Simulation summary

According to r2SCAN+rVV10, ZnEt2 adsorbed on bare CoSi2(111), ending in a Si-Co-Si trilayer (coverage 0.91 per nm², reacted: split into ZnC2H5 (on Co and Si) and C2H5 (on Si), 1 Zn-C bond opened) has a net Bader charge on the adsorbate's original atoms of -0.33 e and a Δφ upon adsorption of -0.37 eV. At the r2SCAN+rVV10 level, Rh(111) with adsorbed SiI4 and no other surface species or termination layer (coverage 1.01 per nm², reacted: split into SiI (on Rh) and 3 × I (on Rh), 3 I-Si bonds opened) shows a net Bader charge on the adsorbate's original atoms of 0.68 e and a Δφ upon adsorption of -0.62 eV. At the r2SCAN+rVV10 level, AlHMe2 adsorbed on Ir(111), with a quarter layer of O in fcc hollows (2×2) (coverage 0.98 per nm², reacted: split into AlCH3 (on Ir and O), H (on Ir) and CH3 (on O), 1 Al-H and 1 Al-C bonds opened) shows a net Bader charge on the adsorbate's original atoms of 1.99 e and a Δφ upon adsorption of -0.73 eV. At the r2SCAN+rVV10 level, InMe3 adsorbed on bare Ge(100), with buckled dimers (p(2×2)) (coverage 0.78 per nm², reacted: split into InC2H6 (on Ge) and CH3 (on Ge), 1 In-C bond opened) shows a net Bader charge on the adsorbate's original atoms of -0.05 e and an adsorption-induced change in vacuum level, ΔE_vac of -0.49 eV. At the r2SCAN+rVV10 level, F2 adsorbed on hydroxylated α-Al2O3(0001), with 15.3 bridging OH per nm² (coverage 0.73 per nm², reacted: split into F (on O) and HF (with H from the surface, unbound), 1 F-F bond opened) shows a net Bader charge on the adsorbate's original atoms of -1.03 e and an adsorption-induced change in vacuum level, ΔE_vac of 0.75 eV. According to r2SCAN+rVV10, adsorbed XeF2 on unpassivated Si(100) with a p(2×2) buckled-dimer reconstruction (coverage 0.85 per nm², reacted: split into Xe (unbound) and 2 × F (on Si), 2 Xe-F bonds opened) has a net Bader charge on the adsorbate's original atoms of -1.72 e and an adsorption-induced change in vacuum level, ΔE_vac of 0.04 eV. At the r2SCAN+rVV10 level, Cu(111) with adsorbed XeF2 and no other surface species or termination layer (coverage 1.14 per nm², reacted: split into Xe (unbound) and 2 × F (on Cu), 2 Xe-F bonds opened) shows a net Bader charge on the adsorbate's original atoms of -1.40 e and a Δφ upon adsorption of -0.05 eV. According to r2SCAN+rVV10, XeF2 adsorbed on TiN(111) whose next N layer is made up entirely of O, with one H per three O, attached to O (coverage 1.08 per nm², reacted: split into Xe (unbound) and 2 × F (on Ti), 2 Xe-F bonds opened) (remark: an idealized termination) has a net Bader charge on the adsorbate's original atoms of -1.31 e and a Δφ upon adsorption of 0.87 eV.